| Crystal | System | Theory | Remark | Energy of the reversed state relative to the start, with the dopants left in place [meV per formula unit] | Spontaneous polarization (half the charge switched along c) [μC/cm²] |
|---|---|---|---|---|---|
| polar orthorhombic (Pca21) HfO2 with Y on 9.38% of the cation sites and V on 9.38% of the cation sites | mechanically free, single SQS configuration Hf26Y3V3O64, uniform polarization flip, spacer layers turn polar and polar layers turn into spacers | DFT (r2SCAN) | not checked against measurements | 13.6 | 34.7 |